Simulation summary

Compound  System  Theory  Remark  Vertical EA [eV]  Adiabatic electron affinity [eV]
gaseous RuOF  name: fluorooxoruthenium  CCSD(T)//ωB97X-D3(BJ)  not checked against measurements; a ground state's spin is unsure; this method's vertical and adiabatic electronic energies are in an impossible order, so at least one is poor  2.02  1.89